First-principles data

| Crystal | Space group | Theory | Remark | ΔH_f [eV per atom] | expt. |
|---|---|---|---|---|---|
| B6P | R-3m, #166 | r²SCAN | - | -0.33 | formation enthalpy -129.7 kJ/mol (298 K, from white phosphorus; uncertainty up to 25 kcal/mol; assumed Debye temperature used, vapour equilibrium) |
| ordered AlTe0.5Se0.5 | R3m, #160 | PBE+D4 | - | -0.44 | - |
| NiPdPtMn | Pmmm, #47 | RPBE | doubtful: it includes the strain energy of another functional's geometry | -0.21 | - |
| SnInCu | Cm, #8 | SevenNet-l3i5 (machine-learned potential) | doubtful | 0.11 | - |
| GaInAg2Te4 | Ama2, #40 | LDA | - | -0.16 | - |
| MoTaS3Se | P3m1, #156 | PBE+D3(BJ) | - | -0.97 | - |
| Ba3HfPb2O9 | P4/mmm | LAK | doubtful: it includes the strain energy of another functional's geometry | -2.56 | - |
| NiMnPd2O4 | P2/m, #10 | optB88-vdW | doubtful: it includes the strain energy of another functional's geometry | -1.20 | - |
| Sn3Ni2O8 | C2, #5 | PBE+U | - | -1.64 | - |
| ZrZnCSe | P3m1, #156 | PET-OMAD-S+D3(BJ) (machine-learned potential) | - | 0.17 | - |
| ordered Ga0.5Al1.5O3 | R32, #155 | PBEsol | - | -2.84 | - |
| InAu3 | Fm-3m, #225 | PBEsol | - | -0.10 | - |
| TiZrPb2O6 | P4mm, #99 | MACE-MPA-0 (machine-learned potential) | - | -2.51 | - |
| W2MoTa | F-43m, #216 | LDA | doubtful: it includes the strain energy of another functional's geometry | -0.11 | - |
| NbBa2YO6 | P4/mmm, #123 | MACE-MPA-0 (machine-learned potential) | - | -3.08 | - |
| In4TeSe2S | Cm | PBEsol | - | -0.36 | - |